Si(100)(2×1) with two Cl atoms per dimer (one on each Si), etch step (*O)2(*SiCl)SiCl + Cl2(g) → (*O)2SiCl2 + *SiCl2 (Cl2 breaking the Si-Si dimer bond; O inserted in two of its back bonds), 1.18 nm² supercell by r²SCAN+rVV10 (remark: so low a frequency is only rough) => lower bound on the magnitude of the TS imaginary frequency 105 cm^-1
Al₂O₃-covered Si(001), O atom (bonded to 3 Al at 1.87 to 1.90 Å; 5.0 Å from the defect's centre; 4.5 Å into the amorphous Al2O3 from the other interface) at an O vacancy (charge +2; 6.7 Å into the amorphous Al2O3 from the interface) in a stack by r²SCAN ΔSCF on HSE06 geometries (remark: atoms' shifts narrowly missed their lab check; one small model of the interface; includes a wider rearrangement of the stack; atoms move off their sites) => O 1s CLS vs. mean BE inside defect-free a-Al₂O₃ 0.80 eV
W-site Ti in amorphous W₄N, mean across local environments, one per site by DFT (r2SCAN) (remark: not checked against measurements; a learned potential made the glass; only 2 sites gave a value; sites were chosen for an easy hop of the host's atom) => binding energy of the solute–V_W pair at neighbouring sites (positive = bound) 0.11 eV
NiAl (nickel monoaluminide) [No. 221], rhenium diffusing by the vacancy mechanism, Al sublattice, paired with V_Al, rich limits at the elemental references or the onset of spontaneous vacancy formation, other compounds not considered by PBEsol on r²SCAN geometries (remark: the same calculation in r2SCAN missed its lab check; an upper bound; diffusion in real samples may be far faster) => Ni-rich activation energy for diffusion via equilibrium vacancies 2.87 eV, Al-rich activation energy for diffusion via equilibrium vacancies 3.99 eV
N_O with added H near the a-Al₂O₃/a-InGaZnO₄ interface, at a depth of 6.5 Å in amorphous InGaZnO₄ from interface 1 by TASK (remark: one site in one model; the passivant doesn't stay bonded at the defect; includes a wider rearrangement of the stack; an unsure charge correction; its depth differs with its charge; the same calculation in HSE06 missed its lab check) => trap energy E_T − E_V for the +6/+3 transition, with respect to the a-InGaZnO₄ valence band 1.12 eV
hydroxylated α-cristobalite SiO₂(101) (single silanols, 4.9 OH/nm²), reaction O-SiHMe2* + H2O → O-SiMe2(OH)* + H2 (co-reactant's ligand exchange; following O-H* + SiH2Me2 → O-SiHMe2* + H2; the grafted Si is bonded to one O of the surface), 1.63 nm² surface cell by transition-state theory on r²SCAN+rVV10 (remark: this method missed its lab check on barriers) => log_10 k(300 °C) for barrier crossing by the adsorbed reactant (k in s⁻¹) -1.6, log_10 k(400 °C) for barrier crossing by the adsorbed reactant (k in s⁻¹) 0.1
amorphous 5:1:3 indium-gallium-zinc oxide, In atom (bonded to 5 O; 2.58 Å from the defect) at interstitial H (charge +1; as a hydroxyl; nearest metals In at 2.6 Å, In at 2.6 Å, In at 2.7 Å, In at 2.7 Å and In at 2.8 Å) by HSE06 on r²SCAN geometries (remark: such values missed their lab check, which had only other elements; a learned potential made the glass) => ¹¹⁵In nuclear quadrupole coupling constant (C_Q) 164 MHz
F-43m GaAs containing 6.9×10²⁰ cm⁻³ of B_Ga defects (3.12% of Ga sites), periodic neutral impurities, r2SCAN lattice of the undoped host, spin-orbit coupling neglected by TASK on r²SCAN geometries (remark: not checked against measurements) => valence-band shift ΔE_v relative to the undoped crystal, aligned at the host cores 0.006 eV, VBM spectral weight 98 %, B contribution to the valence band maximum 0.4 %, doping-induced conduction band edge shift (aligned at the host cores) -0.150 eV, spectral weight retained by the conduction band edge 82 %, proportion of the CBM wavefunction residing on B 4.3 %
HfZrO₄ (HZO) [No. 7], fluorine incorporated on the oxygen sublattice complexed with tantalum incorporated on the hafnium sublattice, polar orthorhombic phase, Hf and Zr in alternate (001) planes, charge -1, spin 1/2, on the O site with 2 Hf and 2 Zr at a mean 2.19 Å, about C1 symmetry, nucleus: Zr with 6 O at 1.99 to 2.29 Å and 1 F at 2.33 Å, 3.88 Å from the atom with the most spin by hybrid DFT (HSE06) (remark: hardly checked against measurements for such a metal; this charge is never the stable one; the isotropic part is numerically unsure by about 3 MHz; the isotropic part lacks core polarization) => ⁹¹Zr isotropic hyperfine coupling constant -8.28 MHz
Si₃H₈* → SiH₃SiH₂SiH₂* + H* on Mo₃Si(110), Si-terminated, 3.0 CO nm⁻² precoverage, 1.35 nm² surface supercell by rev-vdW-DF2 (remark: not checked against measurements; it may split as it lands) => ΔE of reaction with adsorbates at infinite separation 0.01 eV
TiI4 adsorbed on Al-terminated γ-TiAl(110) precovered with 17.5 Al per nm², 1.37 nm² cell by optB88-vdW//rev-vdW-DF2 (remark: the same calculation in rev-vdW-DF2 missed its lab check on clean surfaces; an adsorbed state may be short-lived; it may split as it lands) => E_ads (negative if bound) -2.03 eV
amorphous Ga-Zn-O with Ga:Zn = 1:5, O atom (bonded to 4 Zn; 3.38 Å from the defect) at interstitial H (charge +1; as a hydroxyl; nearest metals Zn at 2.4 Å, Zn at 2.4 Å, Zn at 2.5 Å, Zn at 2.6 Å and Zn at 2.8 Å) by HSE06 on r²SCAN geometries (remark: such values missed their lab check; a learned potential made the glass; includes a lasting rearrangement of the glass; the sign means little, as η is near 1) => oxygen-17 quadrupolar coupling C_Q -1.20 MHz
amorphous Ga-Zn-O with Ga:Zn = 1:1, O atom (bonded to 3 Ga; 3.98 Å from the defect) at interstitial H (charge -1; as H on metal; nearest metals Zn at 1.6 Å, Zn at 1.7 Å, Ga at 3.2 Å, Ga at 3.2 Å and Ga at 3.5 Å) by DFT (r2SCAN) (remark: such values missed their lab check; a learned potential made the glass; usually not the lowest form at this charge; includes a lasting rearrangement of the glass) => oxygen-17 quadrupolar coupling C_Q 5.33 MHz, EFG tensor asymmetry 0.32
hydroxyl-covered monoclinic HfO₂(1̄11) with OH densities of 2.3 nm⁻² (terminal) and 2.3 nm⁻² (bridging), O atom (in C8H19HfO3; bonded to C and Hf, and to Hf of the surface) of the adsorbed product of the step O-Hf(OtBu)3* + H2O → O-Hf(OH)(OtBu)2* + tBuOH (earlier: Hf(OtBu)4 binds at O-H and loses OtBu as tBuOH), coverage 0.76 × 10¹⁴ cm⁻² by PBEsol ΔSCF on r²SCAN+rVV10 geometries (remark: not checked against measurements; the product may have lower forms) => core-level O 1s binding-energy shift (relative to O bonded to C and Hf in gaseous Hf(OtBu)4) 0.45 eV
a 5-atom In cluster on Ag(111), lowest flat-lying form by r²SCAN+rVV10 => d_min(In-In) in the cluster 3.00 Å, minimum distance to surface Ag atoms 2.80 Å, net Bader charge of the cluster 0.92 e, cluster net spin magnetic moment from Hirshfeld analysis 0.0 μ_B, E_adh (vs. isolated cluster at its as-adsorbed geometry, positive if bound) 6.93 eV
chlorine incorporated in place of oxygen in an amorphous Ga-Zn-O network (Ga-to-Zn ratio of 5 to 1), O position with first-shell Ga at 1.79, 1.88, 1.91 Å in the undefected host, E_F at the CB minimum, (1/2)Cl₂ and (1/2)O₂ as energy references by hybrid DFT (HSE06) (remark: a learned potential made the glass; not checked against measurements; one site in one model) => formation energy of the defect in the +1 charge state 3.47 eV